gas-phase dissociative electron attachment e⁻ + GaCl3(NMe3) → GaCl2(NMe3)⁻ + Cl; r2SCAN-D4//ωB97X-D3(BJ) (remark: not checked against measurements); 0 K thermochemical threshold energy: 2.37 eV
the gas-phase dissociative electron attachment e⁻ + Mg(OEt)2 → Mg(OEt)⁻ + OEt; PBE0-D3(BJ)//ωB97X-D3(BJ) (remark: not checked against measurements; a structure keeps a stray imaginary mode); 0 K thermochemical threshold energy: 2.53 eV
gas-phase dissociative electron attachment e⁻ + Sn(nBu)Cl3 → SnCl3 + nBu⁻; ωB97M-V//ωB97X-D3(BJ) (remark: not checked against measurements); 0 K thermochemical threshold energy: 2.89 eV
gas-phase EI fragmentation pathway BiOCl + e⁻ → BiO + Cl⁺ + 2e⁻; CCSD(T)//ωB97X-D3(BJ) (remark: not checked against measurements); 0 K thermochemical threshold energy: 15.73 eV
the gas-phase dissociative electron attachment e⁻ + LaFCl2 → LaCl2⁻ + F; PBE0-D3(BJ)//ωB97X-D3(BJ) (remark: not checked against measurements); 0 K thermochemical threshold energy: 5.50 eV
gas-phase dissociative ionization e⁻ + SeH(NMe2) → SeH + NMe2⁺ + 2 e⁻; r2SCAN-D4//ωB97X-D3(BJ) (remark: not checked against measurements; a ground state's spin is unsure; the ion is taken intact, though it has a lower isomer); 0 K thermochemical threshold energy: 10.43 eV
gas-phase ion-pair formation e⁻ + Zn(SMe) → Zn⁺ + SMe⁻ + e⁻; PBE0-D3(BJ)//ωB97X-D3(BJ) (remark: not checked against measurements); 0 K thermochemical threshold energy: 8.62 eV
gas-phase dissociative electron attachment e⁻ + AlCl2(Me-amd) → AlCl2 + Me-amd⁻, Me-amd: N,N'-dimethylacetamidinato; PBE0-D3(BJ)//ωB97X-D3(BJ) (remark: not checked against measurements); 0 K thermochemical threshold energy: 3.58 eV
gas-phase dissociative electron attachment e⁻ + MgH(OiPr) → Mg(OiPr) + H⁻; ωB97M-V//ωB97X-D3(BJ) (remark: not checked against measurements); 0 K thermochemical threshold energy: 2.31 eV
gas-phase dissociative ionization e⁻ + Mo(NtBu)2Me2 → Mo(NtBu)2Me⁺ + CH3 + 2 e⁻; r2SCAN-D4//ωB97X-D3(BJ) (remark: not checked against measurements); 0 K thermochemical threshold energy: 9.22 eV
gas-phase dissociative electron attachment e⁻ + n-C6H14 → CH3CH2CHCH2CH2CH3⁻ + H, parent molecule: hexane; B2GP-PLYP-D3(BJ)//ωB97X-D3(BJ) (remark: not checked against measurements); 0 K thermochemical threshold energy: 4.17 eV
the gas-phase dissociative electron attachment e⁻ + HfMeCl2 → HfCl2⁻ + CH3; PBE0-D3(BJ)//ωB97X-D3(BJ) (remark: not checked against measurements); 0 K thermochemical threshold energy: 1.91 eV
the gas-phase dissociative electron attachment e⁻ + InMe2(iPr) → InMe(iPr) + CH3⁻; CCSD(T)//ωB97X-D3(BJ) (remark: not checked against measurements); 0 K thermochemical threshold energy: 2.62 eV
gas-phase EI fragmentation C<sub>6</sub>HF<sub>5</sub> + e⁻ → [C<sub>6</sub>F<sub>5</sub>]⁺ + H + 2e⁻, parent molecule: pentafluorobenzene; PBE0-D3(BJ)//ωB97X-D3(BJ) (remark: a ground state's spin is unsure); 0 K thermochemical threshold energy: 14.44 eV
gas-phase ion-pair formation e⁻ + AlMe(vinyl) → Al(vinyl)⁺ + CH3⁻ + e⁻; PBE0-D3(BJ)//ωB97X-D3(BJ) (remark: not checked against measurements); 0 K thermochemical threshold energy: 9.72 eV
the gas-phase ion-pair formation e⁻ + CHF2CF2CH2F → CHF2CF2CHF⁺ + H⁻ + e⁻, parent molecule: 1,1,2,2,3-pentafluoropropane; r2SCAN-D4//ωB97X-D3(BJ) (remark: not checked against measurements); 0 K thermochemical threshold energy: 12.58 eV
gas-phase dissociative electron attachment e⁻ + Ge(CH2Ph)Cl3 → Ge(CH2Ph)Cl2 + Cl⁻; r2SCAN-D4//ωB97X-D3(BJ) (remark: not checked against measurements); 0 K thermochemical threshold energy: 0.29 eV
gas-phase EI fragmentation pathway VI<sub>2</sub> + e⁻ → VI + I⁺ + 2e⁻; B2GP-PLYP-D3(BJ)//ωB97X-D3(BJ) (remark: not checked against measurements; includes a large, rough spin-orbit shift); 0 K thermochemical threshold energy: 13.66 eV
the gas-phase ion-pair formation e⁻ + Al(O2CH)2 → Al(O2CH)⁺ + O2CH⁻ + e⁻; PBE0-D3(BJ)//ωB97X-D3(BJ) (remark: not checked against measurements); 0 K thermochemical threshold energy: 8.68 eV
gas-phase ion-pair formation e⁻ + Hguan → guan⁺ (rearranged) + H⁻ + e⁻, parent molecule: N,N'-diisopropyl-N'',N''-dimethylguanidine, guan: the neutral radical of the N,N'-diisopropyl-2-dimethylamidoguanidinato ligand; PBE0-D3(BJ)//ωB97X-D3(BJ) (remark: not checked against measurements); 0 K thermochemical threshold energy: 8.88 eV
the gas-phase dissociative ionization e⁻ + SnMe3(OiPr) → SnMe2(OiPr)⁺ + CH3 + 2 e⁻; PBE0-D3(BJ)//ωB97X-D3(BJ) (remark: not checked against measurements); 0 K thermochemical threshold energy: 9.21 eV
gas-phase dissociative ionization e⁻ + RhCp(CO)(PF3) → RhCp(PF3) + CO⁺ + 2 e⁻; r2SCAN-D4//ωB97X-D3(BJ) (remark: not checked against measurements; a ground state's spin is unsure); 0 K thermochemical threshold energy: 16.56 eV
the gas-phase dissociative ionization e⁻ + Ru(allyl)Br(CO) → Ru(allyl)(CO)⁺ + Br + 2 e⁻; ωB97M-V//ωB97X-D3(BJ) (remark: not checked against measurements); 0 K thermochemical threshold energy: 10.26 eV
gas-phase EI fragmentation CCl<sub>2</sub>I + e⁻ → [CClI]⁺ + Cl + 2e⁻; ωB97M-V//ωB97X-D3(BJ) (remark: not checked against measurements); 0 K thermochemical threshold energy: 11.63 eV
gas-phase EI fragmentation HCNH + e⁻ → [HNC]⁺ + H + 2e⁻, parent molecule: iminomethyl radical; CCSD(T)//ωB97X-D3(BJ) (remark: not checked against measurements); 0 K thermochemical threshold energy: 13.36 eV
gas-phase ion-pair formation e⁻ + RhMeCl2 → RhMeCl⁺ + Cl⁻ + e⁻; r2SCAN-D4//ωB97X-D3(BJ) (remark: not checked against measurements; a ground state's spin is unsure); 0 K thermochemical threshold energy: 8.29 eV
dissociative electron attachment to gas-phase MoF<sub>4</sub> yielding MoF<sub>3</sub>⁻ + F; B2GP-PLYP-D3(BJ)//ωB97X-D3(BJ) (remark: not checked against measurements; a ground state's spin is unsure); 0 K thermochemical threshold energy: 3.29 eV
the gas-phase dissociative electron attachment e⁻ + ZnMe2 → ZnMe⁻ + CH3; ωB97M-V//ωB97X-D3(BJ) (remark: not checked against measurements); 0 K thermochemical threshold energy: 2.37 eV
gas-phase dissociative ionization e⁻ + 4-FC6H4NH2 → C6H5FN (SMILES [NH]c1ccc(F)cc1) + H⁺ + 2 e⁻, parent molecule: 4-fluoroaniline; B2GP-PLYP-D3(BJ)//ωB97X-D3(BJ) (remark: this method's mean absolute error is over its lab check's limit; spin-contaminated); 0 K thermochemical threshold energy: 17.51 eV
gas-phase EI fragmentation MoH<sub>2</sub>F<sub>3</sub> + e⁻ → [MoHF<sub>3</sub>]⁺ + H + 2e⁻; B2GP-PLYP-D3(BJ)//ωB97X-D3(BJ) (remark: not checked against measurements); 0 K thermochemical threshold energy: 11.16 eV
gas-phase dissociative ionization e⁻ + FeCpH(CO) → FeCpH + CO⁺ + 2 e⁻; r2SCAN-D4//ωB97X-D3(BJ) (remark: not checked against measurements); 0 K thermochemical threshold energy: 15.43 eV
neutral loss of NH<sub>2</sub> on electron ionization of gaseous WCl(NH<sub>2</sub>) (products: WCl⁺ + NH<sub>2</sub> + 2 e⁻); r2SCAN-D4//ωB97X-D3(BJ) (remark: not checked against measurements; a ground state's spin is unsure); 0 K thermochemical threshold energy: 12.06 eV